Calculations on sodium ruthenium oxide (Na3RuO4) [C2/m] with r2SCAN meta-GGA yield a b-axis electron effective mass of 15 m_0 and an electron effective mass m_e* along the a direction of 17 m_0.
Calculations on C15H10KNO5 [P21] with r2SCAN+rVV10 yield a b-axis electron effective mass of 3.3 m_0 and an electron effective mass m_e* along the a direction of 15 m_0.
Calculations on YbOCl [R-3m] with r2SCAN+rVV10 yield an effective mass of electrons in the (001) plane of 41 m_0 and an electron effective mass along the c axis of 50 m_0.
Calculations on potassium silver lead fluoride (K2AgPbF8) [P-1] with r2SCAN meta-GGA yield an electron effective mass along a direction 7° from the reciprocal axis c* of 4.2 m_0, an effective mass m_n* for electrons 7° away from [1−10] of 12 m_0 and an effective mass m_n* for electrons 12° away from [110] of 38 m_0.